crystal  space group  functional  remark  formation energy [eV atom⁻¹]
Au2In2BiSb  P-4m2, no. 115  r2SCAN+SOC  -  -0.1
Nb3CrC4  Pm-3m, no. 221  DFT-HSE06  -  -0.5
chalcopyrite BeGeP2  -  optPBE-vdW  -  -0.3
PtNiAl2  P4/mmm, no. 123  mBEEF  -  -1.0
K4HgSb2  R-3m, no. 166  DFT-r2SCAN  -  -0.6
YNi3Cu2  P6/mmm, no. 191  DFT (LDA)  doubtful: it includes the strain energy of another functional's geometry  -0.3
NbV4Ge  Cmmm, no. 65  DFT-HSE06  -  -0.2
Pt3SiGe  Cmcm, no. 63  r2SCAN-L  doubtful: it includes the strain energy of another functional's geometry  -0.5
TiMo2  Cmmm  PET-OMat-S (machine-learned potential)  -  -0.1
ScTiCo4  F-43m  r2SCAN+rVV10  -  -0.1
Ba2PtO4  Cmmm, no. 65  DFT (LDA)  doubtful: it includes the strain energy of another functional's geometry  -2.0
AuGeSb  P213  r2SCAN+rVV10  doubtful: it includes the strain energy of another functional's geometry  0.0